We ran PBE on In2CS (R3m, rhombohedral) and found that its lowest optical phonon at the zone centre (negative if imaginary) is 66.48 cm⁻¹.